DFT results

Task: estimate the optB86b-vdW result for CdSb2O6 [P-31m].
Answer: E_f -1.46 eV atom⁻¹

Task: estimate the r2SCAN+rVV10 result for Zr2Bi [I4/mmm].
Answer: maximum local moment m_max 0.22 μ_B, spontaneous magnetization 0.00 T, modulus of the electron spin polarization P(EF) 0.0 % and FM stabilisation energy against the most favourable competing order -6 meV per magnetic atom

Q: What does r2SCAN give for TbPtSn [Pnma] (remark: 4f moments left out)?
A: The magnetic moment per atom is 0.00 μB per atom.

Q: What does r2SCAN give for Na13C6H6Cl13 [Cccm]?
A: The mean atomic volume is 17.0 A^3/atom.

Q: What does r2SCAN+D4 give for AcCBr [C2/m]?
A: The magnetic moment per atom is 0.00 μB per atom.

Q: What does diode avalanche simulation with ionisation coefficients from HSE06-matched PBE bands and PBE phonons give for a 1.7 µm GaP film with a doping density of 1 × 10^15 cm^-3?
A: The breakdown voltage is 77.3 V.

Task: estimate the r2SCAN+U result for Sr2CeNiO6 [P21/c].
Answer: E_f -2.64 eV atom⁻¹

Task: estimate the HSE06 result for 4H-Ge.
Answer: computed smallest direct gap 0.61 eV

Task: estimate the HSE06 result for TcO2 [P42/mnm].
Answer: computed VBM–CBM gap 1.10 eV

Q: What does r2SCAN ΔSCF with a full core hole give for the Si dimer terminated by Br on the left atom and OH on the right?
A: The ΔBE(O 1s) is -0.21 eV and the 2p core-level shift (CLS) of the left silicon atom is 0.66 eV.

Q: What does HSE (33% exact exchange) defect energies in mass action give for ZnTe containing 10^18.8 P atoms/cm³, grown at 1000 °C and anion richness 0.3 (0 = anion-poor, 1 = anion-rich) (remark: in holes, at the solubility limit)?
A: The log₁₀(doping limit/cm⁻³) is 19.55.

Q: What does r2SCAN give for YCu2InP2 [P-3m1]?
A: The E_f is -0.63 eV atom⁻¹.

Task: estimate the r2SCAN result for Ti2ZnN [P63/mmc].
Answer: E_f -1.14 eV atom⁻¹

Task: estimate the PBEsol result for MoS2: monolayer MoS2 with 1 H added and 3 Mo removed, structure 856c11.
Answer: energy change from the start -2.25 eV

Q: What does r2SCAN+rVV10 give for Na2CdCl4 [Pbam]?
A: The mean atomic volume is 23.0 A^3/atom.

Q: What does r2SCAN give for Zn/Sn co-doped GaSe (Zn: 10^17.6 cm⁻³, Sn: 10^18.7 cm⁻³, growth temperature: 350 °C, anion share: 0.75)?
A: The dopant supersaturation is 0.920 eV.

Q: What does r2SCAN+rVV10 give for α-Pb3V2O8 [C2]?
A: The calculated density is 7.36 g/cm3, the decomposition energy (negative if stable) is -10 meV/atom and the cohesive energy is 5.34 eV atom⁻¹.

Q: What does PBE give for the (331) surface of BaAl2 [Fd-3m]?
A: The surface energy γ is 0.61 J m⁻².

Task: estimate the r2SCAN result for Mg3Pd13Sb2 [I4/mmm].
Answer: mean atomic volume 16.6 A^3/atom

Task: estimate the PBE result for the (110) face of cubic inverse perovskite Ca3SiO.
Answer: surface energy γ 0.74 J m⁻²

Q: What does PBE give for the (001) face of Hg5In5Sb6Te4 [P-4m2]?
A: The electron work function is 5.02 eV.

Q: What does r2SCAN give for gamma-MgH2?
A: The E_f is -0.26 eV atom⁻¹.
When MgH2 (phase not stated) is measured, the formation enthalpy is -76 kJ/mol (from standard enthalpy of decomposition to metal and H2).

Task: estimate the r2SCAN+rVV10 result for the (100) face of La2ThSi2 [P4/mbm].
Answer: electron work function 2.78 eV

Task: estimate the PBE result for silver–tin alloy (Sn content: 0.08%, grain size: 40 nm, boundary type: Σ5(310)).
Answer: segregation energy E_seg -0.257 eV